Within r2SCAN+rVV10, a gain peak (mostly the O-H stretch of hydrogen-bonded OH bonded to Si) in the infrared difference spectrum (after less before, reacting groups only, field normal to the surface, 20 cm-1 line width) of the step O-H* + SiMe3Cl → O-SiMe3* + HCl on amorphous SiO2 with 4.1 OH per nm² (1.5 nm² cell) (remark: such values missed their lab check in r2SCAN+rVV10; one small patch, and a learned potential made the glass; the product may have lower forms) is found to have a harmonic wavenumber of 3586 cm-1. Within HSE06 at r2SCAN's lattice, a pair made of a carbon-for-oxygen substitution and a hydrogen interstitial in HfO2 (Pca21) (charge +3, at a 3-fold site of O, C1 symmetry, local vibrational mode: the 2nd highest of 5, a bend or wag of H across its bond to C) is found to have a harmonic wavenumber of 1381 cm-1. The band of the scissor of BH2 bonded to B (one mode per cell) at the reacting site after the step Si-H* + B2H6 → Si-B2H5* + H2 on Si(100)-(2×1), with one H on each dimer atom (1.2 nm² cell) was studied in PBEsol (remark: the product may have lower forms), where its harmonic wavenumber equals 1111 cm-1. A gain peak (mostly the N-H stretch of hydrogen-bonded NH2 bonded to Hf and Si) in the infrared difference spectrum (after less before, reacting groups only, field normal to the surface, 20 cm-1 line width) of the step N-H* + HfI4 → N-HfI3* + HI on NH2/NH-terminated β-Si3N4(0001) (6.0 NH2 nm⁻², 6.0 NH nm⁻²) (1.5 nm² supercell) was studied in r2SCAN+rVV10 (remark: such values missed their lab check in r2SCAN+rVV10; the product may have lower forms), where its harmonic wavenumber equals 3204 cm-1.